DFT results

At the r2SCAN, harmonic level, CsIn2 (#221) shows a lowest Γ-point optical phonon frequency (r2SCAN, negative if imaginary) of 18 1/cm, a max. phonon frequency at q = 0 (r2SCAN, without NAC) of 162 1/cm, a lowest r2SCAN phonon frequency at zone-boundary points q = G/2 (negative if imaginary) of -9 1/cm, a wavenumber of the largest imaginary mode at the r²SCAN level (written as negative, 0 if absent) of -9 1/cm and a r²SCAN maximum phonon frequency ω_max of 162 1/cm.

At the r2SCAN+rVV10, harmonic level, SiB2CS2 (#160) shows a lowest Γ-point optical phonon frequency (r2SCAN, negative if imaginary) of 30 1/cm, a max. phonon frequency at q = 0 (r2SCAN, without NAC) of 1079 1/cm, a lowest r2SCAN phonon frequency at zone-boundary points q = G/2 (negative if imaginary) of 18 1/cm, a wavenumber of the largest imaginary mode at the r²SCAN level (written as negative, 0 if absent) of 0 1/cm, a r²SCAN maximum phonon frequency ω_max of 1094 1/cm and a centre of gravity of the r²SCAN vibrational density of states of 533 1/cm.

At the r2SCAN, harmonic level, Cr3S4 (#141) shows a lowest Γ-point optical phonon frequency (r2SCAN, negative if imaginary) of 85 1/cm, a max. phonon frequency at q = 0 (r2SCAN, without NAC) of 362 1/cm, a lowest r2SCAN phonon frequency at zone-boundary points q = G/2 (negative if imaginary) of 50 1/cm, a wavenumber of the largest imaginary mode at the r²SCAN level (written as negative, 0 if absent) of 0 1/cm, a r²SCAN maximum phonon frequency ω_max of 373 1/cm and a centre of gravity of the r²SCAN vibrational density of states of 243 1/cm.

At the r2SCAN, harmonic level, YAlB4 (Cmmm) shows a lowest Γ-point optical phonon frequency (r2SCAN, negative if imaginary) of 172 1/cm, a max. phonon frequency at q = 0 (r2SCAN, without NAC) of 935 1/cm, a lowest r2SCAN phonon frequency at zone-boundary points q = G/2 (negative if imaginary) of 119 1/cm, a wavenumber of the largest imaginary mode at the r²SCAN level (written as negative, 0 if absent) of 0 1/cm, a r²SCAN maximum phonon frequency ω_max of 947 1/cm and a centre of gravity of the r²SCAN vibrational density of states of 490 1/cm.

According to r2SCAN, harmonic, Sc6ZnGaC2 (#225) has a lowest Γ-point optical phonon frequency (r2SCAN, negative if imaginary) of -38 1/cm, a max. phonon frequency at q = 0 (r2SCAN, without NAC) of 555 1/cm, a lowest r2SCAN phonon frequency at zone-boundary points q = G/2 (negative if imaginary) of 30 1/cm, a wavenumber of the largest imaginary mode at the r²SCAN level (written as negative, 0 if absent) of -38 1/cm and a r²SCAN maximum phonon frequency ω_max of 558 1/cm.